{"formula": "Mg₂RuPt₉", "sg": "P4/mmm, #123", "case": "neutral interstitial boron (Bᵢ), 24 atoms/cell", "xc": "SCAN", "density of states within about 0.4 eV of the Fermi level [states/eV per atom]": 0.813}
{"formula": "Nb₄N₅", "sg": "I4/m, #87", "case": "substitutional carbon impurity at the nitrogen site (C_N) (5-fold site), 1 of 20 replaced", "xc": "DFT (PBEsol)", "density of states within about 0.4 eV of the Fermi level [states/eV per atom]": 0.237}
{"formula": "RuCo4Ag3", "sg": "P1", "xc": "HSE06 hybrid DFT", "density of states within about 0.4 eV of the Fermi level [states/eV per atom]": 0.360, "spin polarisation near the Fermi level [%]": -15.84, "largest spin moment on one atom [μB]": 2.133}
{"formula": "Pt2Al3", "sg": "P-3m1", "case": "Zn substituting for Pt, 1 in 18", "xc": "r2SCAN meta-GGA", "density of states within about 0.4 eV of the Fermi level [states/eV per atom]": 0.164}
{"formula": "Ti₂In₅", "sg": "P4/mbm, #127", "case": "substitutional manganese impurity at the titanium site (Mn_Ti), 1 of 8 replaced", "xc": "r2SCAN meta-GGA", "remark": "doubtful: the cells may be in different spin or electronic states, so their differences needn't come from the stated change", "density of states within about 0.4 eV of the Fermi level [states/eV per atom]": 0.487, "net spin moment of the cell [μB]": 0.224}
{"formula": "Mg₂Pd₈Zn", "sg": "Cmmm, #65", "case": "substitutional indium impurity at the magnesium site (In_Mg), 1 of 6 replaced", "xc": "r2SCAN+SOC", "density of states within about 0.4 eV of the Fermi level [states/eV per atom]": 0.684}
{"formula": "YSc2GaC", "sg": "P4/mmm", "xc": "r2SCAN+D3(BJ)", "density of states within about 0.4 eV of the Fermi level [states/eV per atom]": 0.263}
{"formula": "Fe4PdPtB4", "sg": "P4/m", "xc": "rMS-RPBEl", "density of states within about 0.4 eV of the Fermi level [states/eV per atom]": 0.570, "spin polarisation near the Fermi level [%]": -28.01, "largest spin moment on one atom [μB]": 2.233}